Simulation summary

PBEsol run on single Co adatom on Cu(111) with 0.25 ML Zn substituted into the top layer (remark: not checked against measurements; the added element's arrangement is assumed) finished: hopping diffusion barrier in the easiest direction = 0.186 eV